Simulation summary

mBEEF run on barium niobium oxide (Ba₂Nb₂O₇) (C2/m), +1.5% uniaxial strain parallel to [010] finished: elastic strain energy = 0.284 meV atom⁻¹, uniaxial stress (tension positive) = 0.420 GPa
SCAN run on Hf₂TiS₃Se₃ (P3m1) finished: effective mass of electrons = 0.98 m_e
HSE06 run on potassium sodium copper selenide (KNaCu₂Se₂) (P-3m1) finished: calculated lowest direct bandgap = 1.303 eV
r²SCAN+D4 run on cesium lithium bismuth antimonide (Cs₂Li₄BiSb) (Pmm2) finished: effective mass of electrons = 0.22 m_e